Formula	Symmetry	System	Functional	Result
YPt<sub>2</sub>Pd	P4/mmm	-	r²SCAN+SOC	density of states within about 0.4 eV of the Fermi energy 0.664 states/eV per atom
VWGeSi3	P4mm	-	r²SCAN+rVV10	density of states within about 0.4 eV of the Fermi energy 0.299 states/eV per atom
Hf<sub>3</sub>TiVN<sub>5</sub>	R3m	Va<sub>Hf</sub><sup>0</sup> defect (site 2 of 3), supercell of 40 atoms	r2SCAN	density of states within about 0.4 eV of the Fermi energy 0.391 states/eV per atom; spin polarization P close to the Fermi level 27.18 %; largest local spin magnetic moment μ<sub>spin</sub> 1.639 μ_B
Sn<sub>3</sub>Si<sub>4</sub>C<sub>3</sub>	P1	P<sub>C</sub> defect (site 3 of 3), 1/9 substitution	r2SCAN	density of states within about 0.4 eV of the Fermi energy 0.183 states/eV per atom
L12 Ni<sub>3</sub>Sn	Pm-3m	-	PBEsol	density of states within about 0.4 eV of the Fermi energy 0.857 states/eV per atom
Zr2Fe2In	P4/mbm	Ta substituting for Zr, 1 in 12	LDA	density of states within about 0.4 eV of the Fermi energy 1.073 states/eV per atom; spin polarization P close to the Fermi level -22.43 %; total spin moment m<sub>s</sub> of the cell 14.9 μ_B; largest local spin magnetic moment μ<sub>spin</sub> 1.497 μ_B
FePdNi6	P-6m2	Mn substituting for Ni (site 1 of 2), 1 in 18	HISS	density of states within about 0.4 eV of the Fermi energy 0.232 states/eV per atom; spin polarization P close to the Fermi level -22.44 %; total spin moment m<sub>s</sub> of the cell 29.82 μ_B; largest local spin magnetic moment μ<sub>spin</sub> 4.161 μ_B
SrCu	P6<sub>3</sub>/mmc	Pt<sub>Cu</sub> defect (site 2 of 2), 1/16 substitution	HSE06	density of states within about 0.4 eV of the Fermi energy 0.469 states/eV per atom
TaAu<sub>4</sub>	C2/m	-	r2SCAN	density of states within about 0.4 eV of the Fermi energy 0.607 states/eV per atom
Ti2WGe2	P4/mbm	V substituting for Ti, 1 in 12	LDA	density of states within about 0.4 eV of the Fermi energy 0.519 states/eV per atom
AuCu<sub>2</sub>	P6<sub>3</sub>/mmc	C<sub>i</sub><sup>0</sup> defect, supercell of 36 atoms	PBEsol	density of states within about 0.4 eV of the Fermi energy 0.325 states/eV per atom
Cd<sub>3</sub>SnSe<sub>4</sub>	P4/mmm	Va<sub>Sn</sub><sup>0</sup> defect, supercell of 32 atoms	PBEsol	density of states within about 0.4 eV of the Fermi energy 0.180 states/eV per atom
Sr<sub>2</sub>Mg<sub>6</sub>Zn<sub>3</sub>	P-62m	-	r2SCAN	density of states within about 0.4 eV of the Fermi energy 0.560 states/eV per atom
TaB<sub>2</sub>	P-3m1	Lu<sub>Ta</sub> defect, 1/18 substitution	r2SCAN	density of states within about 0.4 eV of the Fermi energy 0.294 states/eV per atom
Y<sub>3</sub>IrNi<sub>2</sub>Al<sub>3</sub>	P31m	Va<sub>Al</sub><sup>0</sup> defect, supercell of 27 atoms	HSE06	density of states within about 0.4 eV of the Fermi energy 0.581 states/eV per atom
Cr3WMo2C6	P3m1	neutral C vacancy (site 2 of 6), 48-atom cell	HSE03	density of states within about 0.4 eV of the Fermi energy 0.235 states/eV per atom
MnFeCoPt	P4mm	-	r2SCAN	density of states within about 0.4 eV of the Fermi energy 0.639 states/eV per atom; spin polarization P close to the Fermi level -14.36 %; largest local spin magnetic moment μ<sub>spin</sub> 3.556 μ_B
MgScPd<sub>4</sub>Ga<sub>2</sub>	R-3m	Sc<sub>Pd</sub><sup>0</sup> defect (next to 4 Ga, 3 Mg and 1 Sc), supercell of 32 atoms	PBEsol	density of states within about 0.4 eV of the Fermi energy 0.488 states/eV per atom
ScPtAl	Pnma	neutral Al interstitial, 24-atom cell	rSCAN	density of states within about 0.4 eV of the Fermi energy 0.480 states/eV per atom
NbCoTe<sub>2</sub>	Cmce	-	rVV10	density of states within about 0.4 eV of the Fermi energy 0.929 states/eV per atom
HfFe<sub>2</sub>Al	P4/mmm	-	PBEsol	density of states within about 0.4 eV of the Fermi energy 1.038 states/eV per atom; spin polarization P close to the Fermi level -44.36 %; polycrystalline shear modulus in the Voigt-Reuss-Hill approximation 94.34 GPa; modulus of elasticity (Hill average) 241.6 GPa; elastic stiffness constant C<sub>11</sub> 309.3 GPa; elastic stiffness constant C<sub>12</sub> 120.1 GPa
Nb2WAlC2	P63mc	neutral C vacancy (next to 3 Nb and 3 W), 48-atom cell	HSE06	density of states within about 0.4 eV of the Fermi energy 0.290 states/eV per atom
Ba<sub>2</sub>Sr<sub>3</sub>Ga<sub>5</sub>Sn	P-6m2	-	r2SCAN	density of states within about 0.4 eV of the Fermi energy 0.319 states/eV per atom
Pd6CuGa	P4/mmm	neutral Cu-on-Pd antisite (site 1 of 2), 32-atom cell	PBEsol	density of states within about 0.4 eV of the Fermi energy 0.874 states/eV per atom